DFT results

PBE0-1/3 gives AcInSe2 (R-3m) a theoretical minimum direct energy gap of 2.919 eV.
r2SCAN+SOC predicts that ZrGaAl (Pmma) has a volume of 17.9 Å³/atom.
r²SCAN predicts that HfNb5Pd2 (Immm) ((100)-plane biaxial strain: +2%, cell clamped out of plane) (remark: without LO-TO splitting) has an ω_max(Γ) of 206 1/cm.
GGA-PBEsol gives Ti3Ir2Si3 (P-62m) (on the lattice of Ti3Ir2Ge3) an average nearest-neighbor distance of 2.529 Å and a mean bond length between the Si site and its 10 nearest neighbours of 2.724 Å.
optB88-vdW gives Hg3S4Te2Zn3 (Cm) a volume of 26.7 Å³/atom.
HSE gives Cd2SeTe (P-4m2) (ε_[001] = -2.25%, uniaxial) a theoretical band gap of 1.36 eV.
GGA-PBEsol gives Ag5BrI4 (I4/mmm) ((110)-plane biaxial strain: +2%, cell clamped out of plane) (remark: without LO-TO splitting) an ω_max(Γ) of 110 1/cm.
SevenNet-0 (machine-learned potential) predicts that AlCuNi4P (P4/mmm) has an E_f of -0.47 eV per atom.